First-principles data

LuNiGe₂ (lutetium nickel germanide) (Cmcm, orthorhombic)
functional: r²SCAN
5d-projected electron count per Lu site in the occupied bands: 2.2
normalized first moment of the occupied Lu 5d projected density of states about E_F: -3.30 eV
4f-projected electron count per Lu site in the occupied bands: 14
normalized first moment of the occupied Lu 4f projected density of states about E_F: -5.48 eV
3d-projected electron count per Ni site in the occupied bands: 8.9
normalized first moment of the occupied Ni 3d projected density of states about E_F: -2.51 eV